Simulation summary

single Li atom adsorbed on a suspended 2H-WSe₂ monolayer
functional: HSE06 hybrid DFT
remark: depends on the cell's size; such values missed their lab check
transition level above valence band (+1/0): 1.58 eV
transition level below conduction band (+1/0): 0.49 eV
transition level relative to the vacuum level (+1/0): -3.89 eV
transition level above valence band (0/-1): 2.29 eV
transition level below conduction band (0/-1): -0.21 eV
transition level relative to the vacuum level (0/-1): -3.19 eV

bixbyite indium sesquioxide, point defect B(O)
functional: r²SCAN with HSE06 band edges + a hydrogenic model with r²SCAN's band mass
remark: the host's gap may be too narrow
transition level above valence band (+2/+1): 2.50 eV
transition level below conduction band (+2/+1): 0.10 eV
transition level above valence band (+1/0): 2.58 eV
transition level below conduction band (+1/0): 0.03 eV

C on Te's site in free-standing monolayer 2H-MoTe2
functional: dielectric-dependent range-separated hybrid r²SCAN
remark: a charge is only barely stable; such values missed their lab check
transition level above valence band (+1/0): 0.07 eV
transition level below conduction band (+1/0): 1.83 eV
transition level relative to the vacuum level (+1/0): -5.33 eV

an extra Ru atom in silicon-rich hydrogenated amorphous silicon nitride (SiN:H) with 13% H, mean over cells' lowest sites
functional: r2SCAN meta-GGA
remark: not checked against measurements; the glass is a bond-switching model
transition level above valence band (+2/+1): 0.05 eV
transition level above valence band (+1/0): 0.25 eV
transition level above valence band (0/-1): 2.31 eV

an adatom of Sn on free-standing monolayer h-BN
functional: rev-vdW-DF2
remark: such values missed their lab check
transition level above valence band (+2/+1): -1.82 eV
transition level relative to the vacuum level (+2/+1): -7.79 eV
transition level above valence band (+1/0): 0.67 eV
transition level relative to the vacuum level (+1/0): -5.30 eV
transition level above valence band (0/-1): 4.12 eV
transition level relative to the vacuum level (0/-1): -1.85 eV

molybdenite (molybdenum(IV) sulfide) in P6₃/mmc, #194, point defect Gd(Mo)
functional: G₀W₀@r²SCAN + r²SCAN+rVV10 relaxation energies
remark: a charge may not be stable; a doubtful quasiparticle; not converged with the cell's size; not checked against measurements; 4f levels left out
transition level above valence band (-2/-3): 1.46 eV

diamond-cubic Ge in Fd-3m, C on Ge's site next to interstitial H, net spin 1 μB at charge 0 and 0 μB at charge -1, in a metastable form at charge 0
functional: DD-r²SCAN
remark: it has rearranged away from the named sites
transition level above valence band (0/-1): 0.10 eV
transition level below conduction band (0/-1): 0.60 eV

low-density amorphous InGaZnO₄ (mass density 5.53 g/cm³) containing an O_i defect, at a site where it rests at charge 0 as a peroxide ion, with O bonded to Zn at 2.06 Å, Ga at 2.23 Å, In at 2.43 Å, and O bonded to Zn at 2.03 Å, In at 2.19 Å
functional: r2SCAN meta-GGA
remark: a learned potential made the glass; not checked against measurements, and a related check on crystals missed; one site in one model
transition level above valence band (0/-2): 0.79 eV

baddeleyite-type hafnium dioxide, point defect Si(Hf)
functional: r²SCAN with HSE06 band edges + a polaron self-interaction correction
remark: the carriers may be the host's own; a charge may not be stable; the host's gap may be too narrow; the carriers probably lie mostly on the host's atoms
transition level above valence band (+2/+1): 0.85 eV
transition level below conduction band (+2/+1): 4.83 eV

ScAl7N8 in Cm, Ta on Al's site, an ordered alloy, on the 2a site with 4 N neighbours at a mean 1.91 Å
functional: HSE06 hybrid DFT
remark: spin-orbit coupling matters here, and is left out; less sure for a partly filled d or f shell; a charge may not be stable; the host's gap may be too narrow
transition level above valence band (-1/-2): 5.33 eV
transition level below conduction band (-1/-2): 0.04 eV

beta-trisilicon tetranitride, point defect Pt(Si), in its lowest form at each charge
functional: r2SCAN meta-GGA
remark: not checked against measurements
transition level above valence band (0/-1): 1.58 eV
pressure coefficient of the transition level's height above the valence band (0/-1): 12 meV/GPa
pressure coefficient of the transition level's depth below the conduction band (0/-1): 2 meV/GPa

O-site N dopant in amorphous InGaZnO (In/Ga/Zn = 5/1/6), at an O site originally bonded to Zn at 1.97 Å, In at 2.05 Å, In at 2.12 Å, Zn at 2.33 Å
functional: r2SCAN meta-GGA
remark: a learned potential made the glass; not checked against measurements, and a related check on crystals missed; one site in one model
transition level above valence band (+1/-1): 0.67 eV

alpha-quartz silicon dioxide in P3₂21, #154, point defect Gd(Si)
functional: r²SCAN with HSE06 band edges
remark: an unsure finite-size correction; the carriers may be the host's own; a charge may not be stable; the host's gap may be too narrow; the carriers probably lie mostly on the host's atoms; this method missed its lab check; 4f levels left out
transition level above valence band (+2/+1): 0.36 eV
transition level below conduction band (+2/+1): 7.43 eV

sinoite (disilicon dinitride oxide), point defect Cu(Si), in its lowest form at each charge
functional: r2SCAN meta-GGA
remark: not checked against measurements
transition level above valence band (-2/-3): 4.82 eV
pressure coefficient of the transition level's height above the valence band (-2/-3): 27 meV/GPa
pressure coefficient of the transition level's depth below the conduction band (-2/-3): 39 meV/GPa

fluorite calcium difluoride, point defect In(Ca)
functional: DD-RSH-CAM
remark: the host's gap may be too wide; this method missed its lab check
transition level above valence band (+1/-1): 9.09 eV
transition level below conduction band (+1/-1): 4.25 eV
transition level above valence band (-1/-3): 11.99 eV
transition level below conduction band (-1/-3): 1.36 eV

3C-carborundum in F4̄3m, #216, point defect B(Si), in its lowest form at each charge
functional: r2SCAN meta-GGA
remark: not checked against measurements
transition level above valence band (0/-1): 0.13 eV
pressure coefficient of the transition level's height above the valence band (0/-1): -11 meV/GPa
pressure coefficient of the transition level's depth below the conduction band (0/-1): 8 meV/GPa
experimental value: SiC (3C, F-43m): defect level above the valence band 0.735 eV (for B, 300 K, acceptor)